single Cl-for-O substitution in amorphous-phase InGaZnO4, at an O site originally bonded to Ga at 1.86 Å, Zn at 1.97 Å, In at 2.21 Å
functional: DFT-HSE06
remark: a learned potential made the glass; not checked against measurements; one site in one model; includes a lasting rearrangement of the glass
Fermi level, counted upwards from the conduction band minimum, at which the ion takes two electrons and parts into a neutral O vacancy and a distant ion (charge +1): 0.43 eV